DFT results

DFT (PBEsol) gives orthorhombic Ba2 Mg1 P2 (Cmc2_1) a K0 of 41 GPa.

hybrid DFT (HSE06) gives the (001) surface of ZrBi (P213) (11.5 Å film) a workfunction of 3.99 eV.

BEEF-vdW gives a (001) film of RuFeIr3 (about 10 Å thick (on the ordered crystal's own axes), with Pd for the outermost Ir) a net spin moment of 0.37 Bohr magnetons per atom.

DFT (PBEsol) predicts that orthorhombic As3 Cs2 P1 Ru4 (Amm2) has a K0 of 38 GPa.

r2SCAN+D3(BJ) gives a nanosheet of monoclinic Br6 Cu1 Pd1 (C2/m) (2-layer) a ⟨dNN⟩ of 2.463 angstrom, a vertical height h between the lowest and highest atoms of 8.771 angstrom and an average interlayer distance d of 5.405 angstrom.

DFT (r2SCAN) gives monoclinic N2 S1 Se2 Y4 (C2/m) a mean Se–neighbor distance (6 nearest neighbors) of 3.057 angstrom.

DFT (PBEsol) predicts that triclinic Ge2 S3 Si1 Sn1 Te5 (P1) has an enthalpy of formation of -0.15 eV/atom.

hybrid DFT (HSE06) gives the point defect Ru_Sr (4-fold site) in orthorhombic strontium hafnate (SrHfO3) (Cmcm) (substituted fraction x = 1/8) a theoretical energy of the lowest unoccupied state relative to the highest occupied state of 2.800 eV, a total spin moment ms of the cell of 4 μ_B and a highest spin moment of any atom of 2.800 μ_B.

DFT (PBEsol) gives orthorhombic La3 Sb2 Sn1 (Immm) a volume of 33.6 Å³/atom.

BEEF-vdW gives the point defect Pt_Ru in cubic Co1 Ru1 Ta1 Zn1 (F-43m) (substituted fraction x = 1/8) a density of electronic states g(E) within roughly 0.4 eV on either side of the Fermi level of 0.492 states/eV per atom.

DFT (r2SCAN) predicts that a (100)-oriented film of B2 Ir1 Ni3 (around 11 Å thick, {111} surface in the parent cubic setting, substitutional Pd on the outermost Ir sites) has a workfunction of 4.58 eV.

optPBE-vdW predicts that a nanosheet of monoclinic At1 Br1 Mg1 (C2/m) (number of layers: 1) (remark: doubtful) has a hole effective mass (harmonic mean over directions) of 0.424 m_0.

vdW-DF2 predicts that monoclinic La4 Mg4 N4 O1 S3 (Cm) (remark: doubtful: it includes the strain energy of another functional's geometry) has a ΔE_mix vs. Pmc21 MgLaNO and Pmc21 MgLaNS of 69.04 meV atom⁻¹.

DFT (PBEsol) predicts that the point defect Pb_In in orthorhombic Hf3 In1 N1 (Cmcm) (substituted fraction x = 1/6) has a density of electronic states g(E) within roughly 0.4 eV on either side of the Fermi level of 0.488 states/eV per atom.

PET-MAD-S 1.6 (machine-learned potential) gives trigonal Ag3 Bi8 Cu1 Pt4 (P-3m1) a volume of 24.0 Å³/atom.

DFT (r2SCAN) predicts that Sb substituting for Cu in TiCu2Al (Fm-3m) (1 in 16) has a density of electronic states g(E) within roughly 0.4 eV on either side of the Fermi level of 0.471 states/eV per atom.

DFT (PBEsol) gives the (110) surface of Hf2TaRu (P4/mmm) (4.5 Å film) a specific surface energy of 2.05 J/m^2.

DFT (PBEsol) predicts that the point defect P_C in hexagonal Al1 C2 Nb4 Zn1 (P-6m2) (substituted fraction x = 1/8) has a density of electronic states g(E) within roughly 0.4 eV on either side of the Fermi level of 0.476 states/eV per atom.

hybrid DFT (HSE06) predicts that the point defect Pb_Ga in tetragonal Ga1 O4 Zn3 (I-42m) (substituted fraction x = 1/4) has an energy of substitution of 1.61 eV.

DFT (PBEsol) predicts that the point defect Si_Mg^{×} (site 2 of 2) in tetragonal Mg2 Si2 Y1 (P4/mmm) (simulation box of 30 atoms) has a density of electronic states g(E) within roughly 0.4 eV on either side of the Fermi level of 0.389 states/eV per atom.

HISS gives aragonite calcium carbonate a theoretical VBM–CBM gap of 7.26 eV.

DFT (r2SCAN) gives the point defect Hf_La in tetragonal La1 Mg1 Si2 (I4_1/amd) (substituted fraction x = 1/8) a density of electronic states g(E) within roughly 0.4 eV on either side of the Fermi level of 0.267 states/eV per atom.

PET-OMat-S+D3(BJ) (machine-learned potential) predicts that monoclinic S1 Sc2 Te2 (Cm) has a volume of 25.4 Å³/atom.

hybrid DFT (HSE06) gives a (001)-oriented film of Bi1 O6 Pb2 Ru1 (~8 Å thick, indexed on the ordered crystal's axes, outermost Pb replaced by Sn) an ionization energy of 5.81 eV.

DFT (r2SCAN) predicts that Sc substituting for Ga (site 2 of 2) in beta-Ga2Se3 (Cc) (1 in 20) has an energy of substitution of -2.09 eV.

DFT (r2SCAN) predicts that the point defect Ge_Ag (site 1 of 2) in orthorhombic silver thiophosphate (Ag3PS4) (Pmn2_1) (substituted fraction x = 1/12) has a lattice parameter along the a axis of 7.930 angstrom, a unit cell dimension b of 6.709 angstrom, a length of lattice vector c of 6.496 angstrom, a doped-site bond distance d_avg, averaged over the 4 nearest neighbours of 2.556 angstrom and a relative variation of the volume per atom of 0.526 %.

DFT (PBEsol) gives the (001) face of cubic F6 Na1 Rh1 (Fm-3m) (8.3 Å thick) a specific surface energy of 0.08 J/m^2.

DFT (r2SCAN) predicts that In substituting for Si in TiPdSi (Pnma) (1 in 8) has an energy of substitution of 2.14 eV.

hybrid DFT (HSE06) gives the (110) face of tetragonal Al5 Fe4 Ir1 (P4/mmm) (6.1 Å thick) (remark: doubtful) a workfunction of 4.67 eV.

DFT (PBEsol) predicts that a (110)-oriented film of Cu1 Mg1 Pd2 (~11 Å thick, outermost Cu replaced by Au) has a density of electronic states g(E) within roughly 0.2 eV on either side of the Fermi level of 0.252 states/eV per atom.

r2SCAN+SOC gives the point defect P_Sb^{×} in trigonal In3 P1 Sb2 (P-3m1) (simulation box of 24 atoms) a density of electronic states g(E) within roughly 0.4 eV on either side of the Fermi level of 0.423 states/eV per atom.

DFT (r2SCAN) gives trigonal Al1 As2 Ba1 O8 (P-3m1) (remark: doubtful: two programs disagree under PBEsol) a mean As–neighbor distance (4 nearest neighbors) of 1.675 angstrom.